Computed values

With r2SCAN+rVV10, we obtain for tricarbonyl(trimethylenemethane)ruthenium adsorbed on a full inhibitor layer of (dimethylamino)trimethylsilane (bound by SiMe3(NMe2) → SiC5H14N* + ½ H2; 0.9 per nm²) on bare NiSi(010), in the setting Pnma, whose b is the shortest axis (1.13 nm² cell) (remark: the slab has a lower form) a nearest-neighbor distance from the molecule's Ru to surface Si of 2.56 angstrom, a nearest-neighbor distance from the molecule's C to surface Ni of 1.85 angstrom, a nearest-neighbor distance from the molecule's C to surface Si of 1.90 angstrom, a height of the precursor Ru atom above the topmost heavy atom of the undisturbed layer of -2.5 angstrom and a net molecular charge in the adsorbed state (Bader partitioning) of -1.67 e.